DFT results

According to HSE06 on r²SCAN geometries, an O atom (bonded to 1 Ga and 3 Zn; 2.97 Å from the defect) at an O vacancy (charge +2; the missing O was bonded to 1 In, 1 Ga and 1 Zn; nearest metals In at 2.3 Å, Zn at 2.4 Å, Ga at 2.7 Å, Zn at 2.9 Å and Zn at 3.5 Å) in low-density a-InGaZnO4 (ρ = 4.75 g/cm³) (remark: such values missed their lab check; a learned potential made the glass; includes a lasting rearrangement of the glass) has a nuclear quadrupole coupling constant C_Q of ¹⁷O of -1.70 MHz.
At the HSE06 on r²SCAN geometries level, an O atom (bonded to 3 In and 1 Ga; 3.92 Å from the defect) at interstitial H (charge +1; as a hydroxyl; nearest metals Zn at 2.4 Å, Zn at 2.4 Å, In at 2.7 Å, In at 3.4 Å and Ga at 3.5 Å) in In-Ga-Zn oxide (amorphous, 2:2:1 metal atomic ratio) (remark: such values missed their lab check; a learned potential made the glass) shows a nuclear quadrupole coupling constant C_Q of ¹⁷O of 2.22 MHz.
According to LAK on r²SCAN geometries, an O atom (bonded to 1 In and 3 Zn; 3.84 Å from the defect) at interstitial H (charge +1; as a hydroxyl; nearest metals Ga at 2.4 Å, In at 2.6 Å, In at 2.6 Å, Zn at 2.7 Å and Zn at 2.9 Å) in In-Ga-Zn oxide (amorphous, 1:3:6 metal atomic ratio) (remark: such values missed their lab check; a learned potential made the glass) has a nuclear quadrupole coupling constant C_Q of ¹⁷O of 1.40 MHz.
At the LAK on r²SCAN geometries level, an O atom (bonded to 1 In and 2 Ga; 3.42 Å from the defect) at interstitial H (charge -1; as a hydroxyl; nearest metals Ga at 2.6 Å, Ga at 2.6 Å, In at 2.8 Å, Ga at 3.1 Å and Ga at 3.1 Å) in amorphous In-Ga oxide (In:Ga = 1:5) (remark: such values missed their lab check; a learned potential made the glass; metals trap two of the electrons, and in HSE06 such forms are almost never as stable as charge +1) shows a nuclear quadrupole coupling constant C_Q of ¹⁷O of 5.85 MHz.
According to HSE06 on r²SCAN geometries, an O atom (bonded to 1 Ga and 3 Zn; 3.83 Å from the defect) at interstitial H (charge +1; as a hydroxyl; nearest metals Ga at 2.3 Å, Ga at 2.3 Å, Zn at 2.7 Å, In at 2.8 Å and Zn at 3.0 Å) in In-Ga-Zn oxide (amorphous, 2:1:2 metal atomic ratio) (remark: such values missed their lab check; a learned potential made the glass) has a nuclear quadrupole coupling constant C_Q of ¹⁷O of -1.38 MHz.
At the LAK on r²SCAN geometries level, an O atom (bonded to 2 Ga and 1 Zn; 3.38 Å from the defect) at an O vacancy (charge 0; the missing O was bonded to 3 Ga; nearest metals Ga at 1.6 Å, Ga at 1.7 Å, Ga at 2.4 Å, Ga at 2.8 Å and Zn at 3.1 Å) in amorphous gallium zinc oxide with an atomic Ga:Zn ratio of 2:1 (remark: such values missed their lab check; a learned potential made the glass; includes a lasting rearrangement of the glass) shows a nuclear quadrupole coupling constant C_Q of ¹⁷O of 4.67 MHz.
According to HSE06 on r²SCAN geometries, an O atom (bonded to 2 In, 1 Ga and 1 Zn; 3.91 Å from the defect) at an O vacancy (charge +2; the missing O was bonded to 1 In and 2 Ga; nearest metals Ga at 2.2 Å, In at 2.6 Å, Ga at 3.0 Å, Zn at 3.4 Å and In at 3.5 Å) in amorphous In-Ga-Zn oxide (In:Ga:Zn = 1:3:2) (remark: such values missed their lab check; a learned potential made the glass; includes a lasting rearrangement of the glass) has a nuclear quadrupole coupling constant C_Q of ¹⁷O of -2.82 MHz.
At the DFT-r2SCAN level, an O atom (bonded to 3 In and 1 Zn; 3.82 Å from the defect) at an O vacancy holding one H (charge +1; as H on metal; the missing O was bonded to 2 In and 2 Zn; nearest metals In at 2.1 Å, Zn at 2.2 Å, Zn at 2.6 Å, In at 2.6 Å and Zn at 3.3 Å) in amorphous indium zinc oxide with an atomic In:Zn ratio of 2:1 (remark: such values missed their lab check; a learned potential made the glass) shows a nuclear quadrupole coupling constant C_Q of ¹⁷O of 3.01 MHz and an electric-field-gradient (EFG) asymmetry η of 0.14.
According to LAK on r²SCAN geometries, an O atom (bonded to 3 In; 3.32 Å from the defect) at an O vacancy (charge +2; the missing O was bonded to 4 In; nearest metals In at 2.2 Å, In at 2.3 Å, In at 2.3 Å, In at 2.7 Å and In at 3.6 Å) in amorphous In2O3 (remark: such values missed their lab check; a learned potential made the glass; includes a lasting rearrangement of the glass) has a nuclear quadrupole coupling constant C_Q of ¹⁷O of 4.56 MHz.
According to HSE06 on r²SCAN geometries, an O atom (bonded to 1 In, 1 Ga and 1 Zn; 2.97 Å from the defect) at an O vacancy holding one H (charge +1; as H on metal; the missing O was bonded to 1 Ga and 3 Zn; nearest metals Zn at 1.7 Å, Zn at 1.9 Å, Zn at 2.1 Å, Ga at 2.7 Å and In at 3.5 Å) in In-Ga-Zn oxide (amorphous, 1:2:1 metal atomic ratio) (remark: such values missed their lab check; a learned potential made the glass) has a nuclear quadrupole coupling constant C_Q of ¹⁷O of 5.55 MHz.
At the HSE06 on r²SCAN geometries level, an O atom (bonded to 3 In and 1 Ga; to 2 In and 1 Ga without the defect; 3.51 Å from the defect) at an O vacancy (charge 0; the missing O was bonded to 1 In, 1 Ga and 2 Zn; nearest metals Ga at 1.7 Å, In at 1.9 Å, Zn at 2.4 Å, Zn at 2.9 Å and Zn at 2.9 Å) in In-Ga-Zn oxide (amorphous, 3:1:2 metal atomic ratio) (remark: such values missed their lab check; a learned potential made the glass; includes a lasting rearrangement of the glass) shows a nuclear quadrupole coupling constant C_Q of ¹⁷O of -2.58 MHz.
At the HSE06 on r²SCAN geometries level, an O atom (bonded to 1 In and 3 Zn; 2.89 Å from the defect) (the lower in coupling of 2 such) at an O vacancy holding one H (charge +1; as H on metal; the missing O was bonded to 1 In and 4 Zn; nearest metals Zn at 1.8 Å, Zn at 2.2 Å, In at 2.2 Å, Zn at 2.6 Å and Zn at 2.7 Å) in amorphous indium zinc oxide with an atomic In:Zn ratio of 1:5 (remark: such values missed their lab check; a learned potential made the glass) shows a nuclear quadrupole coupling constant C_Q of ¹⁷O of -2.81 MHz.
According to HSE06 on r²SCAN geometries, an O atom (bonded to 2 In and 1 Ga; 2.88 Å from the defect) at an O vacancy holding one H (charge +1; as H on metal; the missing O was bonded to 1 In, 1 Ga and 2 Zn; nearest metals Ga at 1.8 Å, Zn at 2.0 Å, Zn at 2.4 Å, In at 2.6 Å and Zn at 3.5 Å) in amorphous In-Ga-Zn oxide (In:Ga:Zn = 2:1:3) (remark: such values missed their lab check; a learned potential made the glass) has a nuclear quadrupole coupling constant C_Q of ¹⁷O of 4.89 MHz.
At the HSE06 on r²SCAN geometries level, an O atom (bonded to 3 In; 3.68 Å from the defect) at interstitial H (charge +1; as a hydroxyl; nearest metals Ga at 2.5 Å, In at 2.6 Å, In at 2.6 Å, Zn at 2.8 Å and In at 2.9 Å) in In-Ga-Zn oxide (amorphous, 2:1:1 metal atomic ratio) (remark: such values missed their lab check; a learned potential made the glass; the sign means little, as η is near 1) shows a nuclear quadrupole coupling constant C_Q of ¹⁷O of -2.01 MHz.
At the LAK on r²SCAN geometries level, an O atom (bonded to 2 In and 2 Zn; 3.85 Å from the defect) at an O vacancy holding two H (charge 0; as two H on metals; the missing O was bonded to 1 In and 3 Zn; nearest metals Zn at 1.8 Å, In at 2.1 Å, Zn at 2.1 Å, Zn at 2.6 Å and Zn at 3.5 Å) in In-Ga-Zn oxide (amorphous, 1:1:2 metal atomic ratio) (remark: such values missed their lab check; a learned potential made the glass) shows a nuclear quadrupole coupling constant C_Q of ¹⁷O of -1.94 MHz.
At the DFT-r2SCAN level, an O atom (bonded to 3 Ga; 3.01 Å from the defect) at an O vacancy (charge 0; the missing O was bonded to 3 Ga; nearest metals Ga at 1.5 Å, Ga at 1.9 Å, Ga at 2.5 Å, Ga at 3.1 Å and Ga at 3.5 Å) in amorphous gallium zinc oxide with an atomic Ga:Zn ratio of 5:1 (remark: such values missed their lab check; a learned potential made the glass) shows a nuclear quadrupole coupling constant C_Q of ¹⁷O of 5.76 MHz and an electric-field-gradient (EFG) asymmetry η of 0.38.
At the DFT-r2SCAN level, an O atom (bonded to 1 In and 2 Zn; 3.48 Å from the defect) at an O vacancy holding two H (charge 0; as two H on metals; the missing O was bonded to 2 In and 2 Ga; nearest metals Ga at 1.7 Å, Ga at 2.2 Å, In at 2.4 Å, In at 2.4 Å and Zn at 3.6 Å) in In-Ga-Zn oxide (amorphous, 4:2:3 metal atomic ratio) (remark: such values missed their lab check; a learned potential made the glass) shows a nuclear quadrupole coupling constant C_Q of ¹⁷O of 4.88 MHz and an electric-field-gradient (EFG) asymmetry η of 0.20.
At the LAK on r²SCAN geometries level, an O atom (bonded to 3 Ga; 2.32 Å from the defect) at interstitial H (charge +1; as a hydroxyl; nearest metals Ga at 2.3 Å, Ga at 2.4 Å, Ga at 2.5 Å, Ga at 2.7 Å and Ga at 3.1 Å) in amorphous Ga2O3 (remark: such values missed their lab check; a learned potential made the glass) shows a nuclear quadrupole coupling constant C_Q of ¹⁷O of 5.00 MHz.
At the HSE06 on r²SCAN geometries level, an O atom (neighbours Ga at 1.93 Å (which has 5 O), Zn at 1.96 Å (4 O), Zn at 2.02 Å (4 O), In at 2.20 Å (4 O); 3.29 Å from the defect) at an O vacancy holding one H (charge -1; as H on metal; the missing O was bonded to 3 In; nearest metals In at 1.8 Å, In at 2.0 Å, In at 2.5 Å, Zn at 2.6 Å and In at 3.6 Å) in In-Ga-Zn oxide (amorphous, 3:1:1 metal atomic ratio) (remark: such values missed their lab check; a learned potential made the glass; metals trap two of the electrons, and in HSE06 such forms are almost never as stable as charge +1) shows a nuclear quadrupole coupling constant C_Q of ¹⁷O of -3.10 MHz and an electric-field-gradient (EFG) asymmetry η of 0.17.
According to HSE06 on r²SCAN geometries, an O atom (bonded to 2 Ga and 1 Zn; 2.76 Å from the defect) at an O vacancy (charge 0; the missing O was bonded to 2 Ga and 1 Zn; nearest metals Ga at 1.4 Å, Ga at 1.6 Å, Zn at 1.7 Å, Zn at 3.3 Å and Zn at 3.4 Å) in amorphous gallium zinc oxide with an atomic Ga:Zn ratio of 1:5 (remark: such values missed their lab check; a learned potential made the glass) has a nuclear quadrupole coupling constant C_Q of ¹⁷O of 5.36 MHz.
At the HSE06 on r²SCAN geometries level, an O atom (bonded to 2 In and 1 Ga; to 3 In and 1 Ga without the defect; 3.87 Å from the defect) at interstitial H (charge -1; as a hydroxyl; nearest metals In at 2.4 Å, Zn at 2.6 Å, In at 2.8 Å, In at 2.8 Å and In at 3.1 Å) in amorphous In-Ga-Zn oxide (In:Ga:Zn = 4:1:1) (remark: such values missed their lab check; a learned potential made the glass; metals trap two of the electrons, and in HSE06 such forms are almost never as stable as charge +1; includes a lasting rearrangement of the glass) shows a nuclear quadrupole coupling constant C_Q of ¹⁷O of 5.43 MHz.